Crystal & Symmetry & System & Functional & Remark & Formation energy [eV/atom] \\
\hline
rhombohedral AuC$_{2}$N$_{2}$Rb & R$\bar{3}$, rhombohedral & - & SevenNet-0 (machine-learned potential) & - & -0.17 \\
orthorhombic Cr$_{2}$Mo$_{5}$ & Fmmm, orthorhombic & - & DFT-r2SCAN & doubtful: it includes the strain energy of another functional's geometry & 0.17 \\
rhombohedral C$_{2}$SiTi & R3m, rhombohedral & - & PET-OMat-S (machine-learned potential) & - & -0.07 \\
tetragonal strontium zincate & P4/mmm, tetragonal & - & DFT-r2SCAN & doubtful: it includes the strain energy of another functional's geometry & -1.96 \\
rhombohedral ordered GaSe$_{0.5}$S$_{0.5}$ & R3m, rhombohedral & - & PBE+D3(BJ) & - & -0.63 \\
MoPI & P-6m2 & - & DFT-r2SCAN & doubtful: it includes the strain energy of another functional's geometry & 0.07 \\
wurtzite Si$_{0.5}$Ge$_{0.5}$ & P6$_{3}$mc, hexagonal & - & AM05 & doubtful: it includes the strain energy of another functional's geometry & 0.03 \\
tetragonal S$_{3}$Se$_{2}$TeZn$_{6}$ & P4/mmm, tetragonal & - & DFT-PBE & - & -0.35 \\
tetragonal Be$_{3}$O$_{4}$Zn & I$\bar{4}$2m, tetragonal & - & PBE+D3(BJ) & - & -2.37 \\
trigonal Hg$_{4}$S$_{2}$SeTe & P3m1, trigonal & - & AM05 & doubtful: it includes the strain energy of another functional's geometry & -0.14 \\
Cd4SnSiO8 & P2/m & - & MACE-MPA-0 (machine-learned potential) & - & -1.61 \\
trigonal Mg$_{2}$O$_{3}$Zn & P3m1, trigonal & P3m1 site ordering, fraction of unlike pairs = 17% & BLYP & doubtful: it includes the strain energy of another functional's geometry & -2.44 \\